Simulation summary

formula	case	functional	remark	result
α-cristobalite SiO2(101) with 4.9 single silanols per nm²	band of the symmetric N-C stretch of CH3 bonded to N (mixed with the rock of CH3 bonded to N; one mode per cell) at the reacting site after the step O-H* + Mo(NtBu)2(NMe2)2 → O-Mo(NtBu)2(NMe2)* + HNMe2, 1.6 nm² cell	r²SCAN+rVV10	not checked against measurements; the product may have lower forms	I$_{IR}$ per cell (E ⊥ surface) 23 km/mol
H/Si(001)-(2×1) (fully covered apart from the reacting sites)	band of the Ge-H stretch of GeH bonded to Ge and two Si (2 modes per cell) at the reacting site after the step Cl* + H* → HCl(g) (with one atom from each of two neighbouring top atoms that aren't dimerised (GeH-Cl and GeH-H); each site atom also has an outer H), 2.4 nm² per periodic cell	rev-vdW-DF2	not checked against measurements; the product may have lower forms	I$_{IR}$ per cell (E ⊥ surface) 50 km/mol
NH$_{2}$/NH-terminated β-Si$_{3}$N$_{4}$(0001) (6.0 NH$_{2}$ nm⁻², 6.0 NH nm⁻²)	band of the antisymmetric Mo-Cl stretch of Cl bonded to Mo (mixed with the skeletal bend at Mo bonded to three Cl and two N; skeletal bend at Si bonded to four N; one mode per cell) at the reacting site after the step N-MoCl4* + NH3 → N-MoCl3(NH2)* + HCl (earlier: MoCl5 binds at N-H and loses Cl as HCl; one surface proton had also moved), 1.5 nm² per periodic cell	DFT (PBEsol)	not checked against measurements; the product may have lower forms; less sure, as it couples to atoms that were held	I$_{IR}$ per cell (E ⊥ surface) 0.4 km/mol
hydroxylated (001)-oriented monoclinic HfO$_{2}$ surface with 7.6 × 10¹⁴ bridging OH/cm²	band of the antisymmetric Si-C stretch of CH3 bonded to Si (mixed with the rock of CH3 bonded to Si; one mode per cell) at the reacting site after the step O-H* + SiMe3(NMe2) → O-SiMe3* + HNMe2, 1.1 nm² per periodic cell	DFT (PBEsol)	not checked against measurements; the product may have lower forms; rough, from few k-points	infrared intensity per cell, sum of the two in-plane polarizations 1.9 km/mol
hydroxylated α-Al2O3(0001), with 15.3 bridging OH per nm²	band of the Si-O stretch of O bonded to two Al and Si (mixed with the skeletal bend at Si bonded to two C, N and O; one mode per cell) at the reacting site after the step O-H* + SiMe2(NMe2)2 → O-SiMe2(NMe2)* + HNMe2, 1.4 nm² cell	r²SCAN+rVV10	not checked against measurements; the product may have lower forms	I$_{IR}$ per cell (E ⊥ surface) 180 km/mol
Ge(100)-(2×1), with one OH and one H on each dimer, and every OH on the same side of the row	band of the bend of OH bonded to Ge (the lower in wavenumber of 2 such; one mode per cell) at the reacting site after the step O-H* + HfCl4 → O-HfCl3* + HCl, 1.3 nm² cell	r²SCAN+rVV10	not checked against measurements; this method's intensities are noisy on Si and Ge, and weak ones by twofold or more; the product may have lower forms	I$_{IR}$ per cell (E ⊥ surface) 12 km/mol